Calculated properties

r²SCAN+rVV10 gives HgKS [C2/m] an average electron effective mass of 0.36 mₑ.
PET-OMAD-S (machine-learned potential) predicts that RuSrSb2(100) [P4/nmm] (4.4 Å thin film) has an E_surf of 0.82 J m-2.
DFT (r2SCAN) gives Ni substituting for In in In2S3 [R-3c] (1 in 12) an a-axis length of 6.540 angstrom, a lattice parameter c of 17.59 angstrom, a mean distance between the dopant and its 6 nearest neighbours of 2.419 angstrom and a change in cell volume per atom of -2.622 %.
DFT-PBEsol gives Sn2Al3RhLa3(10-10) [P-62m] (6.4 Å thin film) a density of states within about 0.2 eV of the Fermi energy of 0.886 states/eV per atom.
TM predicts that an iodine substitutional on sulfur (I_S) in Zn3SSe2 [Cc] (1 of 6 replaced) has a calculated largest E_g near the Fermi energy of 1.596 eV and a calculated highest occupied to lowest unoccupied eigenvalue gap of 0.000 eV.
r²SCAN+D3(BJ)-ATM gives Zn3Mg6Sr2(10-10) [P-62m] (14.7 Å thin film) (remark: doubtful) a density of states within about 0.2 eV of the Fermi energy of 0.588 states/eV per atom.
r²SCAN+SOC predicts that GaAuZr(110) [F-43m] (8.8 Å thin film) (remark: doubtful: it includes the strain energy of another functional's geometry) has an E_surf of 1.91 J m-2.
r²SCAN+SOC gives Ga3Ti2(110) [P4/m] (8.8 Å thin film) a density of states within about 0.2 eV of the Fermi energy of 0.785 states/eV per atom.